We ran r²SCAN+D3(BJ) on NbSn2S4Se2 (P3m1) (on the lattice of NbMo2S4Se2) and found that its average nearest-neighbour interatomic distance is 2.518 angstrom and its mean distance between the tin site and the 6 closest atoms is 2.501 angstrom.